HSE06 run on (112̄0)-oriented TiTa₂NbMo₄ surface (R3̄m, no. 166), 6.8-Å-thick slab finished: density of states N(E) averaged over approximately E_F ± 0.2 eV = 0.805 states/eV per atom
SevenNet-l3i5 (machine-learned potential) run on Sc₂Te₃ (P2₁/m, no. 11) finished: bulk modulus K = 30 GPa